Simulation summary

| Compound | Symmetry | System | Functional | Remark | Result |
|---|---|---|---|---|---|
| bare cubic TaN(100), distorted | - | surface Ta atom (bonded to 5 N, and to O of the adsorbate; 0.4 Å below the adsorbate-free surface's top heavy atom) beside intact adsorbed acetone, coverage 0.65 per nm² | r2SCAN on r2SCAN+rVV10 geometries | the thin slab distorts; the surface is metastable, as it has a lower form | Ta Bader charge (ground state) 2.16 e; Q$_{Bader}$ of Ta (final state, incl. core-hole charge) 1.70 e |
| Ta(110) (clean surface) | - | surface Ta atom (bonded to 10 Ta, and to N of the adsorbate; 0.1 Å above the adsorbate-free surface's top heavy atom; one of 2 alike) beside the adsorbed product of the step N2H4 → NHNH2* + H* (N2H4 dissociates at a bond to H), coverage 0.81 per nm² | r2SCAN on r2SCAN+rVV10 geometries | the product may have lower forms | Ta Bader charge (ground state) 0.26 e; Q$_{Bader}$ of Ta (final state, incl. core-hole charge) -0.46 e; initial-state Ta 4f7/2 CLS range over like atoms (max − min) 0.15 eV |
| Si$_{2}$Ti | Cmcm | one added atom of tantalum, having taken the site of one Ti, which it pushed off | r2SCAN meta-GGA | - | Ta Bader charge 1.00 e; Ta magnetic moment 0 μ_B; trace of the relaxation volume tensor 32.5 Å3; minimum Ta-Si distance 2.57 angstrom; minimum Ta-Ti distance 2.82 angstrom |